First-principles data

Task: estimate the DFT (PBEsol) result for the band of the symmetric Si-C stretch of CH3 bonded to Si (mixed with the symmetric Si-O stretch of O bonded to two Si; one mode per cell) at the reacting site before the step O-SiMe3* + SiH2Cl2 → O-SiH2Cl* + SiMe3Cl (earlier: SiMe3(NMe2) binds at O-H and loses NMe2 as HNMe2) on α-cristobalite SiO2(101) with 4.9 single silanols per nm² (1.6 nm² cell) (remark: not checked against measurements; less sure, as it couples to atoms that were held; rough, from few k-points).
Answer: in-plane infrared intensity Ix + Iy per cell 1.1 km/mol

Task: estimate the DFT (PBEsol) result for the band of the antisymmetric Si-N stretch of N bonded to Hf and two Si (one mode per cell) at the reacting site after the step N-H* + N-Hf(NH2)3* → (N)2Hf(NH2)2* + NH3 (earlier: HfCl4 binds at N-H and loses Cl as HCl, then NH3 replaces the grafted group's Cl with NH2, releasing HCl (three times)) on β-Si3N4(0001) with 6.0 NH2 and 6.0 NH per nm² (1.5 nm² cell) (remark: not checked against measurements; the product may have lower forms).
Answer: IR band intensity per simulation cell (electric field along the surface normal) 28 km/mol

Task: estimate the DFT (PBEsol) result for the band of the O-H stretch of weakly hydrogen-bonded OH bonded to Ga and In (one mode per cell) at the reacting site after the step O-H* + SiH3(NiPr2) → O-SiH3* + HNiPr2 on amorphous InGaZnO4 with a surface OH density of 6.9 nm⁻² (1.2 nm² supercell) (remark: not checked against measurements; one small patch, and a learned potential made the glass; the product may have lower forms; rough, from few k-points).
Answer: in-plane infrared intensity Ix + Iy per cell 460 km/mol

Task: estimate the r2SCAN+rVV10 result for the band of the bend of SiH bonded to C and two Si (mixed with the C-Si stretch of SiH bonded to C and two Cl; skeletal bend at C bonded to four Si; the higher in wavenumber of 2 such; one mode per cell) at the reacting site after the step SiH2Cl2(g) → SiHCl2* + H* (at the two atoms of one dimer (bare Si and bare C)) on clean Si(001)-2×1 (2.4 nm² cell) (remark: not checked against measurements; the product may have lower forms).
Answer: IR band intensity per simulation cell (electric field along the surface normal) 5.0 km/mol

Q: What does DFT (PBEsol) give for the band of the bend of OH bonded to two Hf (mixed with the Si-O stretch of O bonded to Hf and Si; the higher in wavenumber of 2 such; one mode per cell) at the reacting site after the step O-H* + SiMe3Cl → O-SiMe3* + HCl on hydroxylated monoclinic HfO2(-111), with 2.3 terminal OH and 2.3 bridging OH per nm² (1.3 nm² cell) (remark: not checked against measurements; the product may have lower forms)?
A: The IR band intensity per simulation cell (electric field along the surface normal) is 30 km/mol.